Within r²SCAN, Pd2Ta (I4/mmm) is found to have a lattice parameter a of 3.355 Å, a lattice constant c of 8.413 Å, a calculated density of 13.81 g/cm³, an avg. NN distance rNN of 2.738 Å and a minimum distance between any two atoms of 2.737 Å.
Within LDA, SnTl2F2Br3Cl (Cm) (remark: doubtful: it includes the strain energy of another functional's geometry) is found to have an E_mix (ref. Tl2SnF2Cl4 and Tl2SnF2Br4, both C2/m) of 0.357 meV per atom.
A neutral Ga vacancy defect in GaRh7 (Fm-3m) (supercell of 32 atoms, under gallium-rich conditions) was studied in SevenNet-0 (machine-learned potential), where its formation enthalpy equals 2.67 eV.
Within MACE-MPA-0 (machine-learned potential), a Sb-on-Sn substitution (site 2 of 3) in ordered Sn0.5Ge0.5Te (C2) (1 of 9 replaced) is found to have a substitution energy E_sub of 0.51 eV.
Within PBEsol, the (100) surface of RuO2 (P42/mnm) (8.9 Å film) is found to have a DOS within ~0.2 eV of EF of 0.549 states/eV per atom.
Within r²SCAN+D4, ordered InP0.6As0.4(11-20) surface (R-3m) (film thickness 3.9 Å) is found to have a work function φ of 4.66 eV.
Within PBEsol, IrTa4 (I4/m) is found to have a formation enthalpy of -0.29 eV per atom.
Within HSE06, Pd7Fe2(001) surface (Fmmm) (film thickness 11.6 Å) is found to have a calculated electronic band gap of 0.00 eV.
IrRhNi2 (I-4m2) was studied in HSE06, where its DOS within ~0.4 eV of EF equals 0.776 states/eV per atom.
Sc4Pt3Ga (R-3m) was studied in PBEsol (remark: without LO-TO splitting), where its top zone-centre optical mode equals 249 1/cm.
Within HSE12, InRh3(100) surface (Pmmn) (film thickness 4.5 Å) is found to have a calculated electronic band gap of 0.00 eV.
The (11-20) surface of Sr2CN2F2 (P-3m1) (6.0 Å film) was studied in r²SCAN+D4, where its ionisation energy equals 3.90 eV.
Within HSE06, Bi4InAl3Rb4H4 (P3m1) is found to have a calculated electronic band gap of 0.94 eV.
Within PBEsol, Ni3Fe4(11-20) surface (R3m) (film thickness 3.7 Å) is found to have a surface energy γ of 2.63 J m⁻².
Within r²SCAN+SOC, a neutral Ta interstitial in TaYGe (I4/mmm) (simulation box of 30 atoms) is found to have a DOS within ~0.4 eV of EF of 0.647 states/eV per atom.
MoNb2Ta4 (Cmmm) was studied in r²SCAN, where its DOS within ~0.4 eV of EF equals 0.890 states/eV per atom and its E_mix (ref. Ta4Nb3 and Ta4Mo3, both P6/mmm) equals -6.750 meV per atom.
Ag4Si2Te5Se (Cm) was studied in r²SCAN+D3(BJ), where its atomic volume equals 28.8 Å^3/atom.
Within PET-MAD-S 1.6 (machine-learned potential), GaPtCa(11-20) surface (P-6m2) (film thickness 6.4 Å) is found to have a surface energy γ of 1.14 J m⁻².
A neutral Bi vacancy in Ca5Si2Bi (Fmmm) (32-atom cell, from the pure elements) was studied in r²SCAN, where its formation enthalpy equals 3.50 eV.
Cu5Ag(110) surface (P4/mmm) (film thickness 7.5 Å) was studied in r²SCAN (remark: doubtful), where its DOS within ~0.2 eV of EF equals 0.349 states/eV per atom.
The (010) surface of Ti2V3Si4 (P21/c) (12.8 Å film) was studied in HSE06, where its DOS within ~0.2 eV of EF equals 0.341 states/eV per atom.
A Fe-on-Pt substitution (site 2 of 5) in Pd3Pt12V (P4/mmm) (dopant: Fe, 8.33%) was studied in PBEsol, where its DOS within ~0.4 eV of EF equals 1.092 states/eV per atom, its near-EF spin polarization equals -3.62 %, its net μ_spin per cell equals 5.41 Bohr magnetons and its highest spin moment of any atom equals 3.291 Bohr magnetons.
Within BLYP+D3, a Bi-on-Sb substitution (site 1 of 3) in GaIn5P3Sb3 (P3m1) (1 of 9 replaced) (remark: doubtful: it includes the strain energy of another functional's geometry) is found to have a substitution energy E_sub of 0.41 eV.
Within PBEsol, a (110)-oriented film of CeC2 (t ≈ 10 Å, outermost Ce atoms replaced with Sr) is found to have a work function φ of 2.43 eV.
Co7Ti5(10-10) surface (P-3m1) (film thickness 8.2 Å) was studied in PBEsol, where its DOS within ~0.2 eV of EF equals 1.470 states/eV per atom, its near-EF spin polarization equals -3.88 % and its highest spin moment of any atom equals 0.568 Bohr magnetons.
Within N12, a Cd-on-Ga substitution in rock-salt GaN (1 of 27 replaced) (remark: doubtful) is found to have a net μ_spin per cell of 0.556 Bohr magnetons and a highest spin moment of any atom of 0.042 Bohr magnetons.
TiKCs2F6 (Fm-3m) was studied in r²SCAN, where its DOS within ~0.4 eV of EF equals 0.302 states/eV per atom, its near-EF spin polarization equals 99.98 % and its highest spin moment of any atom equals 0.901 Bohr magnetons.
ZnAuPd2 (P4/mmm) was studied in SevenNet-l3i5 (machine-learned potential), where its bulk modulus K equals 148 GPa.
Experimentally, undoped ZnTa2O6 (Pbcn) has a band gap of 4.36 eV. Within r²SCAN+D3(BJ)-ATM, S substituting for O (site 1 of 2) in ZnTa2O6 (P42/mnm) (4.17% S) is found to have a calculated max. energy gap near EF of 2.639 eV and a calculated electronic gap between occupied and empty levels of 2.639 eV.
Within PBEsol, Zn2CaSrSi2 (P-3m1) is found to have a bulk modulus K of 57 GPa.
Within HSE06, ordered YTe0.5Se0.5 (P4mm) is found to have a calculated electronic band gap of 0.00 eV.
Cr substituting for Ru in SrRuO3 (I4/mcm) (1 in 8) was studied in r²SCAN, where its near-EF spin polarization equals -44.47 %.